KNbO3 (potassium metaniobate) (No. 99) was studied in hybrid DFT (HSE06), where its computed smallest direct gap equals 3.906 eV.
Within mBJ, Ga4C3 (No. 166) (+0.8% isotropic strain within the (0001) plane) is found to have a computed smallest direct gap of 1.670 eV.